DFT results

DFT-HSE06 run on C1 Si13 (Imm2) finished: computed largest energy gap near the Fermi level = 0.427 eV, computed electronic gap between occupied and empty levels = 0.427 eV